Computed values

LAK on r²SCAN geometries predicts that an H atom (neighbours Zn at 1.66 Å (which has 3 O), Zn at 1.71 Å (3 O); nearest O at 2.58 and 2.72 Å) at an O vacancy holding one H (charge +1; as H on metal; the missing O was bonded to 2 In and 2 Zn; nearest metals Zn at 1.8 Å, Zn at 1.8 Å, In at 2.6 Å, In at 2.7 Å and Ga at 2.8 Å) in a-InGaZnO4 model prepared by cooling at 270 K/ps (remark: such values missed their lab check, which had only other elements; a learned potential made the glass) has a ²H quadrupole coupling constant C_Q of 0.051 MHz and an EFG asymmetry parameter η of 0.64.